compound	symmetry	functional	compression modulus [GPa]
Mg6Bi2N	Fm-3m	PET-MAD-S 1.6 (machine-learned potential)	51